According to evGW0, BiGa$_{24}$Al$_7$N$_{32}$ (P1) has a calculated energy gap of 2.45 eV. According to DFT-r2SCAN, the Ti$_7$SiO$_{16}$ (11$\bar{1}$) surface (Pc) has an E$_{surf}$ of 1.03 J/m2.